DFT results

[r2SCAN+rVV10] tetragonal LiInO2: magnetic moment = 0.00 μB per atom
[PBE] P-doped Cu Σ5(210) grain boundary: W_sep = 2.10 J/m^2, ΔE_seg = -0.895 eV per solute, E_seg of the least bound solute = -0.895 eV